First-principles data

crystal  space group  method  formation energy from the elements [eV atom⁻¹]  measured
Fe6ZnInN2  C2/m  r2SCAN+rVV10  -0.05  -
dibarium trisilicate (Ba2Si3O8)  P2_1  DFT (r2SCAN)  -3.20  Ba2Si3O8 (P21/c): formation enthalpy = -3.3439 eV/atom (298 K)
Hf3AlB8  P6/mmm  DFT (r2SCAN)  -0.76  -
Ir7Co3  C2/m  DFT (r2SCAN)  0.04  -